First-principles data

SOGGA predicts that BaCu3O4 (Cmmm) (remark: doubtful: the moment doesn't fit the electron count, so bands are partly filled on this k-mesh) has a maximum spin magnetic moment on a single atom of 0.231 Bohr magnetons.

PBEsol+SOC predicts that GSO (Gd2SiO5) (remark: doubtful) has a maximum spin magnetic moment on a single atom of 6.750 Bohr magnetons and a largest magnitude of the atomic orbital moment μL of 0.016 Bohr magnetons.

LDA gives Cs2V5O13 (I4mm) (remark: doubtful: the moment doesn't fit the electron count, so bands are partly filled on this k-mesh) a maximum spin magnetic moment on a single atom of 0.718 Bohr magnetons.

r²SCAN+rVV10 predicts that Li2ReBr6 (P-31m) (remark: not the ground state) has a maximum spin magnetic moment on a single atom of 2.198 Bohr magnetons.